| crystal | case | method | remark | result |
|---|---|---|---|---|
| crystalline AlP (F-43m) containing 6.25 Te_P impurities per hundred P sites (1.5×10²¹ cm⁻³) | periodic neutral impurities, r2SCAN lattice of the undoped host, spin-orbit coupling neglected | TASK on r2SCAN geometries | the same calculation in HSE06 missed its lab check | electron effective mass from the plasma frequency (undoped host, rigid bands, same n) 0.439 m_0; ħω_p (unscreened, undoped host in the RBA, equal electron density) 2.19 eV |
| GaP:Sn (F-43m, N_Sn = 3.9×10²⁰ cm⁻³, 1.56% of Ga sites) | periodic neutral impurities, r2SCAN lattice of the undoped host, spin-orbit coupling neglected | LAK on r2SCAN geometries | the same calculation in HSE06 missed its lab check | electron effective mass from the plasma frequency (undoped host, rigid bands, same n) 0.400 m_0; ħω_p (unscreened, undoped host in the RBA, equal electron density) 1.15 eV |
| α-Ga₂O₃ (R-3c) doped with F on 4.17% of the O sites (2.6×10²¹ cm⁻³) | periodic neutral impurities, r2SCAN lattice of the undoped host, spin-orbit coupling neglected | TASK on r2SCAN geometries | the same calculation in HSE06 missed its lab check | electron effective mass from the plasma frequency (undoped host, rigid bands, same n) 0.539 m_0; ħω_p (unscreened, undoped host in the RBA, equal electron density) 2.57 eV |
| crystalline BAs (F-43m) containing 6.25 S_As impurities per hundred As sites (2.3×10²¹ cm⁻³) | periodic neutral impurities, r2SCAN lattice of the undoped host, spin-orbit coupling neglected | LAK on r2SCAN geometries | the same calculation in HSE06 missed its lab check | electron effective mass from the plasma frequency (undoped host, rigid bands, same n) 0.419 m_0; ħω_p (unscreened, undoped host in the RBA, equal electron density) 2.74 eV |
| Si3Ge (P-4m2) with P on 0.521% of the Si sites (1.9×10²⁰ cm⁻³) | ordered alloy, periodic array of neutral dopants, site beside 4 Si, at the undoped r2SCAN lattice, site symmetry -42m, no spin-orbit coupling | TASK on r2SCAN geometries | the same calculation in HSE06 missed its lab check; another form is close in energy, and other methods may prefer it | electron effective mass from the plasma frequency (undoped host, rigid bands, same n) 0.446 m_0; ħω_p (unscreened, undoped host in the RBA, equal electron density) 0.763 eV |
| GaP (F-43m) with Si on 1.56% of the Ga sites (3.9×10²⁰ cm⁻³) | periodic array of neutral dopants, at the undoped r2SCAN lattice, no spin-orbit coupling | TASK on r2SCAN geometries | the same calculation in HSE06 missed its lab check | electron effective mass from the plasma frequency (undoped host, rigid bands, same n) 0.356 m_0; ħω_p (unscreened, undoped host in the RBA, equal electron density) 1.22 eV |
| GaP:Zn (F-43m, N_Zn = 7.7×10²⁰ cm⁻³, 3.12% of Ga sites) | periodic neutral impurities, r2SCAN lattice of the undoped host, spin-orbit coupling neglected | r2SCAN | the same calculation in HSE06 missed its lab check | optical effective mass m*_opt (undoped host, rigid bands, same hole concentration) 0.456 m_0; unscreened ħω_p (undoped host, rigid bands, same hole concentration) 1.53 eV |
| Bi-substituted Si₃Ge (P-4m2, 0.521% of Si atoms replaced, dopant density 1.9×10²⁰ cm⁻³) | ordered alloy, periodic neutral dopants, site beside 2 Si and 2 Ge, undoped r2SCAN lattice, site symmetry mm2, no SOC | r2SCAN | the same calculation in HSE06 missed its lab check; another form is close in energy, and other methods may prefer it; the sampled k-points may miss some valleys | optical effective mass m*_opt of the dopant-free host with as many extra electrons and a uniform neutralizing background 0.451 m_0; bare plasma frequency ωp of the dopant-free host with equally many electrons in jellium 0.759 eV |
| Tl-substituted Si₃Ge (P-4m2, 1.04% of Si atoms replaced, dopant density 3.8×10²⁰ cm⁻³) | ordered alloy, periodic neutral dopants, site beside 2 Si and 2 Ge, undoped r2SCAN lattice, site symmetry mm2, no SOC | TASK on r2SCAN geometries | the same calculation in HSE06 missed its lab check; another form is close in energy, and other methods may prefer it | optical effective mass m*_opt (undoped host, rigid bands, same hole concentration) 0.295 m_0; unscreened ħω_p (undoped host, rigid bands, same hole concentration) 1.33 eV |
| Zn-substituted InAlP₂ (P-4m2, 3.12% of Al atoms replaced, dopant density 3.4×10²⁰ cm⁻³) | ordered alloy phase, periodic dopants in the neutral charge state, undoped r2SCAN lattice vectors, spin-orbit effects omitted | TASK on r2SCAN geometries | the same calculation in HSE06 missed its lab check | optical effective mass m*_opt (undoped host, rigid bands, same hole concentration) 0.580 m_0; unscreened ħω_p (undoped host, rigid bands, same hole concentration) 0.899 eV |
| GaP (F-43m) with Be on 1.56% of the Ga sites (3.9×10²⁰ cm⁻³) | periodic array of neutral dopants, at the undoped r2SCAN lattice, no spin-orbit coupling | LAK on r2SCAN geometries | the same calculation in HSE06 missed its lab check | optical effective mass m*_opt (undoped host, rigid bands, same hole concentration) 0.473 m_0; unscreened ħω_p (undoped host, rigid bands, same hole concentration) 1.06 eV |
| 2H-MoSe₂ (P63/mmc) substitutionally doped with antimony to 3.2×10²⁰ cm⁻³ (1% of the selenium sites) | ordered uncharged dopants in a bulk layered crystal, r2SCAN+rVV10-optimized lattice of the undoped material, spin-orbit effects ignored | LAK on r2SCAN+rVV10 geometries | the same calculation in HSE06 missed its lab check | optical effective mass m*_opt (undoped host, rigid bands, same hole concentration) 0.944 m_0; unscreened ħω_p (undoped host, rigid bands, same hole concentration) 0.687 eV |
| Mg-substituted InAlP₂ (P-4m2, 6.25% of Al atoms replaced, dopant density 6.8×10²⁰ cm⁻³) | ordered alloy phase, periodic dopants in the neutral charge state, undoped r2SCAN lattice vectors, spin-orbit effects omitted | LAK on r2SCAN geometries | the same calculation in HSE06 missed its lab check | optical effective mass m*_opt (undoped host, rigid bands, same hole concentration) 0.700 m_0; unscreened ħω_p (undoped host, rigid bands, same hole concentration) 1.16 eV |
| C-doped cubic BN (F-43m) with 3.12% of the N sites substituted (2.7×10²¹ cm⁻³) | ordered doping, neutral -43m-symmetry centers, lattice parameters constrained to undoped r2SCAN values, excluding spin-orbit coupling | LAK on r2SCAN geometries | the same calculation in HSE06 missed its lab check; another form is close in energy, and other methods may prefer it | optical effective mass m*_opt (undoped host, rigid bands, same hole concentration) 0.718 m_0; unscreened ħω_p (undoped host, rigid bands, same hole concentration) 2.26 eV |
| crystalline BAs (F-43m) containing 3.12 Ge_As impurities per hundred As sites (1.1×10²¹ cm⁻³) | periodic neutral impurities, r2SCAN lattice of the undoped host, spin-orbit coupling neglected | r2SCAN | the same calculation in HSE06 missed its lab check | optical effective mass m*_opt (undoped host, rigid bands, same hole concentration) 0.347 m_0; unscreened ħω_p (undoped host, rigid bands, same hole concentration) 2.13 eV |
| F-doped cubic SrTiO₃ (Pm-3m) with 4.17% of the O sites substituted (2.1×10²¹ cm⁻³) | periodic neutral impurities, r2SCAN lattice of the undoped host, spin-orbit coupling neglected | TASK on r2SCAN geometries | the same calculation in HSE06 missed its lab check; forms that distort the whole host were lower | electron effective mass from the plasma frequency (undoped host, rigid bands, same n) 0.803 m_0; ħω_p (unscreened, undoped host in the RBA, equal electron density) 1.90 eV |
| Ga-substituted Si₃Ge (P-4m2, 1.56% of Ge atoms replaced, dopant density 1.9×10²⁰ cm⁻³) | ordered alloy phase, periodic dopants in the neutral charge state, undoped r2SCAN lattice vectors, spin-orbit effects omitted | LAK on r2SCAN geometries | the same calculation in HSE06 missed its lab check | optical effective mass m*_opt (undoped host, rigid bands, same hole concentration) 0.328 m_0; unscreened ħω_p (undoped host, rigid bands, same hole concentration) 0.890 eV |
| crystalline BP (F-43m) containing 6.25 C_B impurities per hundred B sites (2.7×10²¹ cm⁻³) | periodic neutral impurities, r2SCAN lattice of the undoped host, spin-orbit coupling neglected | r2SCAN | the same calculation in HSE06 missed its lab check | electron effective mass from the plasma frequency (undoped host, rigid bands, same n) 0.443 m_0; ħω_p (unscreened, undoped host in the RBA, equal electron density) 2.89 eV |
| GaP (F-43m) with Te on 3.12% of the P sites (7.7×10²⁰ cm⁻³) | periodic array of neutral dopants, at the undoped r2SCAN lattice, no spin-orbit coupling | r2SCAN | the same calculation in HSE06 missed its lab check | electron effective mass from the plasma frequency (undoped host, rigid bands, same n) 0.420 m_0; ħω_p (unscreened, undoped host in the RBA, equal electron density) 1.59 eV |
| BAs (F-43m) with 3.12% of the B atoms replaced by Zn (1.1×10²¹ cm⁻³) | periodic dopants in the neutral charge state, lattice vectors of the r2SCAN-relaxed undoped host, spin-orbit effects omitted | LAK on r2SCAN geometries | the same calculation in HSE06 missed its lab check | optical effective mass m*_opt (undoped host, rigid bands, same hole concentration) 0.357 m_0; unscreened ħω_p (undoped host, rigid bands, same hole concentration) 2.10 eV |
| AlP (F-43m) with Se on 3.12% of the P sites (7.6×10²⁰ cm⁻³) | periodic array of neutral dopants, at the undoped r2SCAN lattice, no spin-orbit coupling | LAK on r2SCAN geometries | the same calculation in HSE06 missed its lab check | electron effective mass from the plasma frequency (undoped host, rigid bands, same n) 0.450 m_0; ħω_p (unscreened, undoped host in the RBA, equal electron density) 1.53 eV |
| 2H-MoSe₂ (P63/mmc) substitutionally doped with chlorine to 6.7×10²⁰ cm⁻³ (2.08% of the selenium sites) | bulk layered crystal, periodic neutral dopants, undoped r2SCAN+rVV10 lattice, site symmetry 3m, no SOC | HSE06 on r2SCAN+rVV10 geometries | this method missed its lab check; another form is close in energy, and other methods may prefer it | electron effective mass from the plasma frequency (undoped host, rigid bands, same n) 0.623 m_0; ħω_p (unscreened, undoped host in the RBA, equal electron density) 1.22 eV |
| P3̅m1 HfS₂ with Cl at 3.1×10²⁰ cm⁻³ on 1.04% of S sites | ordered uncharged dopants in a bulk layered crystal, r2SCAN+rVV10-optimized lattice of the undoped material, spin-orbit effects ignored | r2SCAN on r2SCAN+rVV10 geometries | the same calculation in HSE06 missed its lab check | electron effective mass from the plasma frequency (undoped host, rigid bands, same n) 0.668 m_0; ħω_p (unscreened, undoped host in the RBA, equal electron density) 0.800 eV |